Ti3SiO6 (space group P-1) | r2SCAN+U | mean atomic volume 11 Å³ per atom
orthorhombic CaGeO2(O2) (space group #51) | r²SCAN | total magnetic moment per atom 0.0 μB/atom
trigonal MnGeTeO6 (space group #163) | HSE06+D3 | computed min. direct gap 3.46 eV | crystal density 5.88 g cm⁻³
tetragonal BaMgTiTe4 (space group #82) | r²SCAN | modulus of elasticity in shear 10 GPa | Young's modulus 25 GPa
orthorhombic Cu3Sn(001) surface (space group #51) | GGA-PBEsol | work function Φ 4.4 eV
monoclinic Mg3BeO4 (space group #8) | HSE | computed min. direct gap 6.13 eV | crystal density 3.45 g cm⁻³
Li3CoH6 (space group C2/m), (111) surface, no spin | r²SCAN | surface energy γ 0.6 J/m^2
orthorhombic Cd2Sc2O5 (space group #55) | r²SCAN | E_f -2.6 eV/atom
tetragonal Th3IrO4H5 (space group #123) | r2SCAN+rVV10 | E_f -2.2 eV/atom
L12-ordered Mn3Ir | LDA, by a search for non-collinear orders | total magnetic moment allowing for noncollinear order 0.00 μB per formula unit
orthorhombic Mn2NF (space group #65) | r²SCAN | E_f -1.4 eV/atom
orthorhombic CeY2H6 (space group #71) | r²SCAN | crystal density 4.78 g cm⁻³ | ΔE vs. competing phases 9 meV atom⁻¹ | cohesive energy per atom 3.66 eV/atom | total DOS at the Fermi energy 0.26 per eV per atom
monoclinic AlGe3N5 (space group #8) | r²SCAN | total magnetic moment per atom 0.0 μB/atom
MnFeF6 (space group P-3) | r2SCAN+U | largest atomic magnetic moment 4.10 μ_B | saturation magnetic polarisation Js 0.23 T | energy gain of the FM state over the most stable alternative spin configuration -37 meV per magnetic atom
LuFeC (space group P42/mmc) | GGA-PBEsol | mean atomic volume 14 Å³ per atom
tetragonal Zn3SnGe2Sb2Te2 (space group #119) | r2SCAN+rVV10 | mean atomic volume 28 Å³ per atom